First-principles data

Calculations on B2 CoAl in Pm-3m (on the lattice of CoGa) with GGA-PBE yield an average DOS within approximately ±0.2 eV of the Fermi level of 0.480 states/eV per atom, a mean magnitude of the group velocity on the Fermi surface of 3.039 10⁵ m/s and a maximum site-projected spin moment of 0.000 μB.